Simulation summary

A vacant H site (Va_{H}) in triclinic C₂₀H₁₄N₂O₈ (P1̄) (2i site, fractional coordinates 0.38, 0.3, 0.01, in equilibrium with the competing phases the host would decompose into) was studied in r²SCAN+rVV10 with HSE06 band edges (remark: further charges may be stable), where its ΔEf(q = 0) with the Fermi energy at the VBM equals 1.53 eV and its ΔEf(q = -1) with the Fermi energy at the VBM equals 3.02 eV.

Mg on Y's site in Y3AlO6 (Cmc21) (site 8b at 0.19 0.39 0.04, in the growth that favours it most) was studied in r²SCAN with HSE06 band edges, where its ΔEf(q = +1) with the Fermi energy at the VBM equals 0.82 eV, its ΔEf(q = 0) with the Fermi energy at the VBM equals 1.67 eV and its ΔEf(q = -1) with the Fermi energy at the VBM equals 3.11 eV.

A native Ba interstitial (Baᵢ) in tetragonal Al₂BaTe₄ (P4/nbm) (at the chemical potential limit most favorable to the defect) was studied in r²SCAN+rVV10 with HSE06 band edges (remark: further charges may be stable), where its ΔEf(q = +2) with the Fermi energy at the VBM equals -1.73 eV.

Antisite Sb on the Al sublattice (Sb_{Al}) in tetragonal AlGa₂Sb₃ (I4̄m2) (at the chemical potential limit most favorable to the defect) was studied in r²SCAN+rVV10 with HSE06 band edges, where its ΔEf(q = -4) with the Fermi energy at the VBM equals 7.33 eV.

Mg on Sc's site in Sr2BiScO6 (P21/c) (in the growth that favours it most) was studied in r²SCAN with HSE06 band edges (remark: further charges may be stable), where its ΔEf(q = +2) with the Fermi energy at the VBM equals -0.16 eV, its ΔEf(q = +1) with the Fermi energy at the VBM equals 0.66 eV, its ΔEf(q = 0) with the Fermi energy at the VBM equals 1.45 eV and its ΔEf(q = -1) with the Fermi energy at the VBM equals 2.31 eV.

F incorporated on the O sublattice (F_{O}) in tetragonal lithium calcium germanate (I4̄2m) (at the chemical potential limit most favorable to the defect) was studied in r²SCAN with HSE06 band edges, where its ΔEf(q = +1) with the Fermi energy at the VBM equals -2.10 eV, its ΔEf(q = 0) with the Fermi energy at the VBM equals 2.67 eV and its ΔEf(q = -1) with the Fermi energy at the VBM equals 6.87 eV.

Within r²SCAN+rVV10 with HSE06 band edges, Ni incorporated on the Mg sublattice (Ni_{Mg}) in trigonal Al₂Mg₂S₅ (P3̄m1) (at the chemical potential limit most favorable to the defect) is found to have a ΔEf(q = +2) with the Fermi energy at the VBM of -0.61 eV, a ΔEf(q = +1) with the Fermi energy at the VBM of -0.27 eV, a ΔEf(q = 0) with the Fermi energy at the VBM of 0.32 eV, a ΔEf(q = -1) with the Fermi energy at the VBM of 3.20 eV and a ΔEf(q = -2) with the Fermi energy at the VBM of 6.58 eV.

Within r²SCAN with HSE06 band edges, Li incorporated on the Zn sublattice (Li_{Zn}) in tetragonal Zn₃P₂S₈ (P4̄n2) (2a site (0, 0, 0), most favorable growth conditions for the defect) (remark: further charges may be stable) is found to have a ΔEf(q = +1) with the Fermi energy at the VBM of 1.39 eV, a ΔEf(q = 0) with the Fermi energy at the VBM of 0.86 eV and a ΔEf(q = -1) with the Fermi energy at the VBM of 1.50 eV.